Calculated properties

Crystal & Space group & Method & Formation energy from the elements [eV/atom] \\
\hline
rhombohedral Pd$_{3}$Se$_{8}$ & R$\bar{3}$, #148 & r²SCAN & -0.2 \\